Calculated properties

When cubic MnNi7 [Fm-3m, No. 225] is calculated with r2SCAN, the density of states within about 0.2 eV of the Fermi energy is 0.899 states/eV per atom, the spin polarization ratio near the Fermi energy is -69.55 % and the maximum site-projected spin moment is 3.586 μ_B.
We ran r2SCAN-L on trigonal BaCaLi2P2 [P-3m1, No. 164] and found that its calculated electronic band gap is 1.00 eV.